First-principles data

r2SCAN+rVV10 gives the reaction P(SiH3)3(g) → P(SiH3)2* + SiH3* (dissociative adsorption; P(SiH3)2 goes to the Si adatom and SiH3 to the Si rest atom) at an adatom and the nearest rest atom (bare Si and bare Si) on clean Si(111)-(2×2) adatom reconstruction (surface cell area 1.54 nm²) a d(P–Si) at the TS (bond formed) of 2.34 Å, a d(Si–Si) at the TS (bond formed) of 3.28 Å, a R(P-Si) in the transition-state geometry, bond broken of 2.32 Å and a lower bound on the size of the imaginary frequency along the reaction coordinate at the TS of 82 cm⁻¹.